First-principles data

Within PBEsol, monoclinic ZnCu2GeSe3Te (Cm) is found to have a mean atomic volume of 22.7 Å³/atom.